Computed values

We ran r2SCAN+rVV10 on monoclinic CsSbS6 (P21/c) and found that its C44 is 10.3 GPa, its C55 is 8.4 GPa, its C66 is 6.1 GPa, its C15 is -2.7 GPa, its C25 is -1.9 GPa and its C35 is -1.9 GPa.
When triclinic Cu3CoF8 (P1) is calculated with r2SCAN+U, the shortest Cu–F distance is 1.81 angstrom and the shortest Co–F distance is 1.95 angstrom.
When cubic Fr2KTbI6 (Fm-3m) is calculated with r2SCAN+rVV10, the average electron effective mass is 1.30 m_e.
We ran hybrid DFT (HSE06) on LiBeH3 (P-1) and found that its theoretical electronic band gap is 6.02 eV.